Simulation summary

Compound  Symmetry  System  Method  Result
palladium diarsenide (PdAs2)  #205  (100) surface plane  RPA, on RPBE's structures  OH adsorption energy E_ads calculated within the random-phase approximation (RPA) 0.18 eV
NiRh2Bi6  Cm  (001) surface, sites: 2  RPA, on RPBE's structures  OH adsorption energy E_ads calculated within the random-phase approximation (RPA) 0.67 eV
NiRhBi4  P2/m  (110) surface, sites: 2  RPA, on RPBE's structures  OH adsorption energy E_ads calculated within the random-phase approximation (RPA) 0.55 eV
ScZrCu2As3  R3m  (0001) surface, sites: 1  RPA, on RPBE's structures  OH adsorption energy E_ads calculated within the random-phase approximation (RPA) 1.13 eV
Ag4Au4In  C2/m  (001) surface, sites: 1  RPA, on RPBE's structures  OH adsorption energy E_ads calculated within the random-phase approximation (RPA) 0.43 eV
(010) Pd3As2 surface  #72  -  RPA, on RPBE's structures  OH adsorption energy E_ads calculated within the random-phase approximation (RPA) 0.31 eV; RPA adsorption energy of O 1.36 eV; RPA relative adsorption energy E_ad(O) − E_ad(OH) 1.05 eV
ScTiCu2As3  R3m  (0001) surface, sites: 1  RPA, on RPBE's structures  OH adsorption energy E_ads calculated within the random-phase approximation (RPA) 0.62 eV